Calculated properties

r2SCAN+rVV10 gives a Si atom (in ClSi; bonded to Cl, and to 4 W of the surface) of reacted SiCl2 (split into ClSi (on W) and Cl (on W)) on bare W(110) (coverage 0.88 per nm²) (remark: other products may be lower) a r(Si-Cl) of 2.05 angstrom, a length of the shortest bond from silicon to surface tungsten of 2.42 angstrom, a maximum Si–W bond distance to the substrate of 2.86 angstrom and a perpendicular height above the outermost heavy atom of the adsorbate-free substrate of 1.8 angstrom.